1. amorphous SiO2 surface at a coverage of 4.1 OH per nm², C atom (in C4H11OSi; bonded to 3 H and C) of the adsorbed product of the step O-H* + SiMe3(OEt) → O-SiMe2(OEt)* + CH4, adsorbate coverage of 0.69 per nm²: HSE06 ΔSCF on r²SCAN+rVV10 geometries (remark: its lab check passed, but had no case like this; one small patch, and a learned potential made the glass; the surface is metastable, as it has a lower form; the product may have lower forms) C 1s BE (vs. E_vac of the adsorbate-free surface, one-point calibration to experiment) 290.45 eV